Calculated properties

B19 AuCd, r²SCAN meta-GGA geometry, axes labelled c, a, b from longest to shortest | LAK + Boltzmann transport with a constant mean free path (remark: not checked against measurements) | transverse orbital magnetoresistance Δρ/ρ (averaged over three axes, with field times mean free path at 100 T nm): 1.4 % | transverse orbital magnetoresistance Δρ/ρ (averaged over three axes, with field times mean free path at 1000 T nm): 31 % | longitudinal orbital magnetoresistance Δρ/ρ (averaged over three axes, with field times mean free path at 100 T nm): 0.51 % | longitudinal orbital magnetoresistance Δρ/ρ (averaged over three axes, with field times mean free path at 1000 T nm): 9.3 %
RhSe2 in Pnma, r2SCAN structure, axes b < c < a | r2SCAN + spin-orbit coupling + Boltzmann transport with a constant mean free path (remark: not checked against measurements; it has a gap, or nearly one, in some functional, so may be no metal) | transverse orbital magnetoresistance Δρ/ρ (averaged over three axes, with field times mean free path at 100 T nm): 3.0 % | transverse orbital magnetoresistance Δρ/ρ (averaged over three axes, with field times mean free path at 1000 T nm): 92 % | longitudinal orbital magnetoresistance Δρ/ρ (averaged over three axes, with field times mean free path at 100 T nm): 0.30 % | longitudinal orbital magnetoresistance Δρ/ρ (averaged over three axes, with field times mean free path at 1000 T nm): 4.1 %
Bi2Nb3S6 in P63/mcm, r2SCAN-optimized geometry | PBEsol + Boltzmann transport with a constant mean free path (remark: not checked against measurements) | transverse orbital magnetoresistance Δρ/ρ (averaged over three axes, with field times mean free path at 100 T nm): 1.1 % | transverse orbital magnetoresistance Δρ/ρ (averaged over three axes, with field times mean free path at 1000 T nm): 26 % | longitudinal orbital magnetoresistance Δρ/ρ (averaged over three axes, with field times mean free path at 100 T nm): 0.15 % | longitudinal orbital magnetoresistance Δρ/ρ (averaged over three axes, with field times mean free path at 1000 T nm): 2.3 %
CaSb2 in P21/m, r²SCAN meta-GGA geometry, axes labelled c, a, b from longest to shortest | HSE06 + Boltzmann transport with a constant mean free path (remark: not checked against measurements; without dispersion, so weakly bound layers or chains may lie too far apart) | transverse orbital magnetoresistance Δρ/ρ (averaged over three axes, with field times mean free path at 100 T nm): 3.3 % | transverse orbital magnetoresistance Δρ/ρ (averaged over three axes, with field times mean free path at 1000 T nm): 97 % | longitudinal orbital magnetoresistance Δρ/ρ (averaged over three axes, with field times mean free path at 100 T nm): 1.2 % | longitudinal orbital magnetoresistance Δρ/ρ (averaged over three axes, with field times mean free path at 1000 T nm): 20 %
cubic P2Si, r2SCAN-optimized geometry | HSE06 + Boltzmann transport with a constant mean free path (remark: not checked against measurements) | transverse orbital magnetoresistance Δρ/ρ (averaged over three axes, with field times mean free path at 100 T nm): 2.9 % | transverse orbital magnetoresistance Δρ/ρ (averaged over three axes, with field times mean free path at 1000 T nm): 120 % | longitudinal orbital magnetoresistance Δρ/ρ (averaged over three axes, with field times mean free path at 100 T nm): 0.51 % | longitudinal orbital magnetoresistance Δρ/ρ (averaged over three axes, with field times mean free path at 1000 T nm): 6.2 %
Cu4RbSe3 in P4/mmm, r2SCAN-optimized geometry | r2SCAN + spin-orbit coupling + Boltzmann transport with a constant mean free path (remark: not checked against measurements) | transverse orbital magnetoresistance Δρ/ρ (averaged over three axes, with field times mean free path at 100 T nm): 0.74 % | transverse orbital magnetoresistance Δρ/ρ (averaged over three axes, with field times mean free path at 1000 T nm): 34 % | longitudinal orbital magnetoresistance Δρ/ρ (averaged over three axes, with field times mean free path at 100 T nm): 0.20 % | longitudinal orbital magnetoresistance Δρ/ρ (averaged over three axes, with field times mean free path at 1000 T nm): 3.0 %
BiK2Sn in Pbcm, r2SCAN-relaxed structure, c < a < b | HSE06 + Boltzmann transport with a constant mean free path (remark: not checked against measurements; without dispersion, so weakly bound layers or chains may lie too far apart; this method found a gap on its coarse mesh, which may be false) | transverse orbital magnetoresistance Δρ/ρ (averaged over three axes, with field times mean free path at 100 T nm): 4.4 % | transverse orbital magnetoresistance Δρ/ρ (averaged over three axes, with field times mean free path at 1000 T nm): 100 % | longitudinal orbital magnetoresistance Δρ/ρ (averaged over three axes, with field times mean free path at 100 T nm): 1.2 % | longitudinal orbital magnetoresistance Δρ/ρ (averaged over three axes, with field times mean free path at 1000 T nm): 5.8 %
Ga4Pt13Y6 in Im-3m, r2SCAN-optimized geometry | r2SCAN + Boltzmann transport with a constant mean free path (remark: not checked against measurements) | transverse orbital magnetoresistance Δρ/ρ (averaged over three axes, with field times mean free path at 100 T nm): 3.1 % | transverse orbital magnetoresistance Δρ/ρ (averaged over three axes, with field times mean free path at 1000 T nm): 63 % | longitudinal orbital magnetoresistance Δρ/ρ (averaged over three axes, with field times mean free path at 100 T nm): 1.4 % | longitudinal orbital magnetoresistance Δρ/ρ (averaged over three axes, with field times mean free path at 1000 T nm): 24 %